formula, space group, theory, Voigt–Reuss–Hill shear modulus [GPa], aggregate Young's modulus Y (VRH) [GPa], elastic constant C11 [GPa], elastic constant C12 [GPa], elastic constant C13 [GPa], elastic constant C33 [GPa]
RuCrNbTa, P4mm, MACE-MPA-0 (machine-learned potential), 92.97, 248.1, 426.1, 160.2, 164.0, 420.5